Task: estimate the DFT-HSE06 result for a (111) film of Cs2ThI6 (about 14 Å thick (on the ordered crystal's own axes)).
Answer: ionization energy 6.5 eV

Q: What does DFT-r2SCAN give for the (110) surface plane of AgSn4Se5 (silver tin selenide) (space group I4/m) (d_slab = 19.6 Å)?
A: The mean distance to the nearest neighbour is 2.796 Å, the distance between the film's outermost nuclei is 18.05 Å and the shortest distance between two atoms is 2.654 Å.

Q: What does DFT-r2SCAN give for a neutral vacancy on the titanium sublattice in Hf2TiZrO8 (hafnium titanium zirconium oxide) (space group I-4) (48-atom simulation cell)?
A: The net spin moment of the cell is 4 μB and the largest spin moment on one atom is 0.752 μB.

Q: What does r²SCAN+rVV10 give for MnCoSb (manganese cobalt antimonide) (space group Fm-3m)?
A: The density of states within about 0.4 eV of the Fermi level is 0.404 states/eV per atom, the spin polarisation near the Fermi level is 21.25 % and the largest spin moment on one atom is 4.053 μB.

Task: estimate the MS0 result for intermetallic Co2Cu5 (space group Immm).
Answer: density of states within about 0.2 eV of the Fermi level 0.363 states/eV per atom, spin polarisation near the Fermi level -18.78 % and largest spin moment on one atom 1.782 μB

Q: What does DFT-HSE06 give for Zr2AuB2 (zirconium gold boride) (space group Cmmm)?
A: The density of states within about 0.2 eV of the Fermi level is 0.397 states/eV per atom.

Task: estimate the DFT-PBEsol result for the (100) surface plane of NiZrP2 (nickel zirconium phosphide) (space group P4/nmm) (d_slab = 5.4 Å).
Answer: work function 4.4 eV

Q: What does DFT-HSE06 give for SrLa2AlO (strontium lanthanum aluminum oxide) (space group P2/m)?
A: The density of states within about 0.4 eV of the Fermi level is 0.372 states/eV per atom.

Q: What does DFT-r2SCAN give for Ag substituting for W in Ba2WO5 (space group Pnma) (1 in 4)?
A: The net spin moment of the cell is 1 μB and the largest spin moment on one atom is 0.350 μB.

Q: What does HSEsol give for intermetallic Ta2Pd4Au3 (space group C2/m)?
A: The density of states within about 0.2 eV of the Fermi level is 0.219 states/eV per atom.

Task: estimate the DFT-r2SCAN result for a neutral vacancy on the cadmium sublattice (site 7 of 7) in Cd7S3SeTe3 (space group R3m) (42-atom simulation cell).
Answer: mean outward shift of the defect site's first shell of neighbours 0.082 Å and largest shift of a host atom 0.175 Å

Q: What does DFT-HSE06 give for mercury at the zinc position in ordered Hf0.5Ti0.5Zn (space group Fm-3m) (1 of 16 replaced)?
A: The density of states within about 0.4 eV of the Fermi level is 0.375 states/eV per atom.